{"compound": "clean tungsten (110) surface", "system": "MoO2Cl2 adsorbed on a full inhibitor layer of acetic acid (bound by AcOH → C2H3O2* + ½ H2; 7.4 per nm²), less one molecule per cell,, in-plane cell area 1.48 nm²", "method": "r2SCAN+rVV10", "remark": "the inhibitors move aside, over an unknown barrier", "smallest separation between an Mo atom of the molecule and an O atom of an inhibitor [angstrom]": 2.31, "minimum O(molecule)–W(surface) distance [angstrom]": 1.92, "Mo height of the precursor above the pristine layer's top heavy atom [angstrom]": -0.5, "q_Bader of the adsorbed molecule [e]": -0.75}
{"compound": "clean molybdenum (110) surface", "system": "MoCl5 adsorbed on a full inhibitor layer of acetic acid (bound by AcOH → C2H3O* + O* + ½ H2; 3.9 per nm²), in-plane cell area 1.54 nm²", "method": "r2SCAN+rVV10", "smallest separation between an Mo atom of the molecule and an O atom of an inhibitor [angstrom]": 2.19, "minimum Cl(molecule)–Mo(surface) distance [angstrom]": 2.52, "Mo height of the precursor above the pristine layer's top heavy atom [angstrom]": 0.3, "q_Bader of the adsorbed molecule [e]": -0.99}